Within revPBE+D3(BJ), Li4TeO5 (P-1) (remark: doubtful: it includes the strain energy of another functional's geometry) is found to have a heat of formation of -1.86 eV/atom.
Gd3InP3 (Pnma) was studied in PBE+U, where its heat of formation equals -1.06 eV/atom.
Within PBE, antiperovskite MgCCo3 (Pm-3m) (spins ferromagnetic) is found to have a heat of formation of -0.10 eV/atom.
Within r²SCAN, ordered Mg0.5Hg0.5Se0.25Te0.75 (Fmm2) is found to have a heat of formation of -0.67 eV/atom.